Computed values

[r2SCAN meta-GGA] Ti-doped Σ7 (321)[-111] symmetric tilt grain boundary in fcc Cu, substitutional at the most compressed Cu site, one solute per 0.96 nm² (remark: this method missed its lab check): segregation energy from a substitutional site in bulk Cu (negative if bound) = 0.35 eV